Calculated properties

* HfNiGe [F-43m, No. 216]: HSE (remark: doubtful: it includes the strain energy of another functional's geometry) enthalpy of formation -0.86 eV per atom